DFT results

When substitutional Se (Se_Ge) in diamond-cubic germanium is calculated with G0W0 from r2SCAN + r2SCAN relaxation energies (remark: an unsure finite-size correction; a charge may not be stable; spin-orbit coupling matters here, and is left out; not converged with the cell's size; not checked against measurements), the ε(+2/+1) − Ev is 0.30 eV. In experiments on Ge (Fd-3m), the defect level above the valence band is 0.22 eV (single crystal, for Se, double donor, singly ionised Se+ level, Fermi level spectroscopy). We ran r2SCAN+rVV10 on Pca2₁ Hf₀.₅Zr₀.₅O₂ with 3.12% Mg on cation sites, compensated by vacancies on 1.56% of O sites ((001) film at -3% biaxial strain, one quasi-random Zr16Hf15MgO63 cell, uniform polarization reversal through the tetragonal structure) (remark: this method missed its lab check; real films switch at far lower fields) and found that its Ec (intrinsic, max. path slope, forward) is 12.1 MV/cm and its intrinsic coercive field from max. dE/dP along the path, backward switching is 10.8 MV/cm. When interstitial Ni in monoclinic HfO2 [P21/c] (charge +1, spin 1/2, about Ci symmetry, nucleus: Hf with 7 O at 2.08 to 2.24 Å and 1 Ni at 2.48 Å, 2.48 Å from the atom with the most spin, mean of 2 alike) is calculated with PBEsol on HSE06 geometries, the net unpaired spin inside the atomic Voronoi polyhedron is -0.011 electrons. We ran PBE0-D3(BJ)//ωB97X-D3(BJ) on the gas-phase dissociative electron attachment e⁻ + Rh(NO) → Rh + NO⁻ (remark: not checked against measurements; a ground state's spin is unsure; an atom's spin-orbit lowering may be too small) and found that its thermochemical threshold at 0 K is 2.23 eV. When the reaction Sc* + 3 F* + 2 HBr(g) → Sc vacancy + ScFBr2(g) + 2 HF(g) at a top Sc atom (originally bonded to 5 F) on ScF3(100) at its fivefold site (1.62 nm² cell) is calculated with HSE06-D3(BJ)//r2SCAN+rVV10 (remark: r2SCAN+rVV10 missed its lab check on which materials etch; the vacancy's form may be peculiar to r2SCAN+rVV10), the overall energy of reaction per atom etched is 5.87 eV. When a substitutional Au impurity at the W site (Au_W) in 2H-tungsten(IV) selenide [P6₃/mmc] is calculated with r2SCAN+rVV10 (remark: the spin is unsure), the number of unpaired electrons in the +1 charge state is 0.0, the number of unpaired electrons in the 0 charge state is 1 and the Au local moment for q = 0 (PAW sphere) is 0.02 μB. When MgCp2 adsorbed on β-Si3N4(0001) with 6.0 OH and 6.0 NH per nm² (coverage 0.67 per nm², intact) is calculated with r2SCAN+rVV10 (remark: not checked against measurements; the surface is metastable, as it has a lower form), the Ead (negative values indicate attraction to the surface) is -0.62 eV. When gaseous Cr(CO)2 (name: dicarbonylchromium) is calculated with ωB97M-V//ωB97X-D3(BJ) (remark: spin-contaminated; a ground state's spin is unsure; lacks the spin-orbit correction), the energy of the optimised anion relative to the vertically formed anion is -0.14 eV.